Calculated properties

Q: What does DFT-r2SCAN give for monoclinic VTaNbC3 [#5]?
A: The density of states within about 0.4 eV of the Fermi energy is 0.454 states/eV per atom.